Compound & Symmetry & System & Functional & Remark & Result \\
\hline
(100)-oriented HfGeS surface & P4/nmm & film thickness 7.2 Å & HSE06 & - & IP 4.91 eV \\
MgNiSi & P4/nmm & neutral Ni$_{Mg}$ center, cell size N$_{atoms}$ = 48 & r2SCAN+rVV10 & - & density of states within about 0.4 eV of the Fermi energy 0.523 states/eV per atom \\
CaLaRh$_{4}$In$_{2}$ & P$\bar{6}$m2 & neutral La$_{In}$ center, 32-atom cell, chemical potentials of the pure elements & PBEsol & - & E$_{f}$ -0.73 eV \\
Cs$_{2}$AgCuO$_{4}$ & Amm2 & - & LDA & doubtful: it includes the strain energy of another functional's geometry & formation energy from the elements -0.98 eV atom⁻¹ \\